Calculated properties

Formula & Symmetry & Method & Remark & E$_{mix}$ (ref. ScZr$_2$Al$_3$ and ScHf$_2$Al$_3$, both Imma) [meV/atom] \\
\hline
Sc2HfZr3Al6 & Imm2 & HSE & doubtful: it includes the strain energy of another functional's geometry & 3.215 \\